- S substituting for Al at the (101)[010] symmetric tilt grain boundary in θ-CuAl2, 1.08 solute atoms per nm²: r2SCAN + Landauer transport (remark: this method missed its lab check on pure metals' clean boundaries; a lower structure of the clean boundary exists; may not be converged) segregation-induced change in GB specific resistance 0.092 fΩ m², Sharvin-corrected specific resistance 0.761 fΩ m², R̄ 42.6 %, Landauer conductance per unit cross-sectional area 0.5604 ×10¹⁵ S/m²
- N interstitial at the asymmetric Σ75 (3 4̄ 0)/(2 1̄1 10) grain boundary in bcc Mo (52.2°), MLFF-screened site, rank 47 out of 147 counting from the most stable, areal solute concentration 0.67 atoms/nm²: PBEsol + Landauer transport (remark: the same calculation in r2SCAN missed its lab check on pure metals' clean boundaries) segregation-induced change in GB specific resistance 0.052 fΩ m², Sharvin-corrected specific resistance 0.958 fΩ m², R̄ (incident from (3 4̄ 0) grain) 54.2 %, R̄ (incident from (2 1̄1 10) grain) 53.5 %, Landauer conductance per unit cross-sectional area 0.5615 ×10¹⁵ S/m²
- O interstitial solute at the 70° (10 6̄ 4̄ 1)/(8 6̄ 2̄ 9̄) asymmetric GB in hcp-Ru, MLFF-screened site, rank 11 out of 137 counting from the most stable, areal solute concentration 0.99 atoms/nm²: r2SCAN + Landauer transport (remark: this method missed its lab check on pure metals' clean boundaries) segregation-induced change in GB specific resistance 0.066 fΩ m², Sharvin-corrected specific resistance 0.825 fΩ m², R̄ (incident from (10 6̄ 4̄ 1) grain) 53.8 %, R̄ (incident from (8 6̄ 2̄ 9̄) grain) 59.3 %, Landauer conductance per unit cross-sectional area 0.6854 ×10¹⁵ S/m²
- Cu at the Σ5 (210)[001] symmetric tilt grain boundary in fcc Ir, substituting for Ir, 6.05 solute atoms per nm²: PBEsol + Landauer transport (remark: the same calculation in r2SCAN missed its lab check on pure metals' clean boundaries; may not be converged) segregation-induced change in GB specific resistance 0.509 fΩ m², Sharvin-corrected specific resistance 0.957 fΩ m², R̄ 66.4 %, Landauer conductance per unit cross-sectional area 0.6939 ×10¹⁵ S/m²
- interstitial F at the Σ5 (310)[001] symmetric tilt grain boundary in fluorite CoSi2, 1.12 solute atoms per nm²: PBEsol + Landauer transport (remark: the same calculation in r2SCAN missed its lab check on pure metals' clean boundaries; a lower structure may exist; may not be converged) segregation-induced change in GB specific resistance 0.61 fΩ m², Sharvin-corrected specific resistance 2.84 fΩ m², R̄ 69.7 %, Landauer conductance per unit cross-sectional area 0.2452 ×10¹⁵ S/m²
- carbon as an impurity at the asymmetrical 52.2° (3 4̄ 0)//(2 1̄1 10) boundary (Σ = 75) in RuAl with the CsCl structure, lowest arrangement found, 1.5 solute atoms per nm²: PBEsol + Landauer transport (remark: the same calculation in r2SCAN missed its lab check on pure metals' clean boundaries) segregation-induced change in GB specific resistance 0.178 fΩ m², Sharvin-corrected specific resistance 1.46 fΩ m², R̄ (incident from (3 4̄ 0) grain) 66.5 %, R̄ (incident from (2 1̄1 10) grain) 66.6 %, Landauer conductance per unit cross-sectional area 0.4565 ×10¹⁵ S/m²
- W at the Σ11 (113)[1-10] symmetric tilt grain boundary in fcc Rh, substituting for Rh, 2.78 solute atoms per nm²: r2SCAN + Landauer transport (remark: this method missed its lab check on pure metals' clean boundaries; the solute hardly binds there; the solute's site lies off the boundary plane; may not be converged) segregation-induced change in GB specific resistance 0.118 fΩ m², Sharvin-corrected specific resistance 0.312 fΩ m², R̄ 42.4 %, Landauer conductance per unit cross-sectional area 1.359 ×10¹⁵ S/m²
- tantalum replacing molybdenum at a (112)[11̄0] symmetrical tilt boundary in C11b MoSi₂, solute concentration per unit boundary area: 1.22 nm⁻²: PBEsol + Landauer transport (remark: the same calculation in r2SCAN missed its lab check on pure metals' clean boundaries; may not be converged; sensitive to the cell, as the crystal has few channels) segregation-induced change in GB specific resistance 4.8 fΩ m², Sharvin-corrected specific resistance 18.5 fΩ m², R̄ 72.7 %, Landauer conductance per unit cross-sectional area 0.03938 ×10¹⁵ S/m²